DFT results

diamond cubic Si (Fd-3m), interstitial Au, charge 0, spin 1/2, about Td symmetry, nucleus: Si with 4 Si at 2.35 to 2.44 Å and 1 Au at 2.77 Å, 2.77 Å from the atom with the most spin, mean of 6 alike; hybrid DFT (HSE06) (remark: this charge is never the stable one; probably depends on the cell's size; the isotropic part lacks core polarization); smallest-magnitude principal value of the ²⁹Si hyperfine tensor -22.4 MHz; middle principal silicon-29 HFC value by magnitude -22.9 MHz; silicon-29 hyperfine interaction along the principal axis of strongest coupling -22.9 MHz
4H-SiC (#186), hydrogen at an interstitial site neighboring chlorine incorporated on the carbon sublattice, 4H polytype, charge +1, spin 1/2, on the quasi-cubic site of C, about C1 symmetry, nucleus: Si with 3 C at 1.83 Å, 1 Cl at 2.51 Å and 2 Si at 2.61 to 2.62 Å, with the most spin; hybrid DFT (HSE06) (remark: the isotropic part lacks core polarization); smallest-magnitude principal value of the ²⁹Si hyperfine tensor -83.4 MHz; middle principal silicon-29 HFC value by magnitude -83.7 MHz; silicon-29 hyperfine interaction along the principal axis of strongest coupling -234 MHz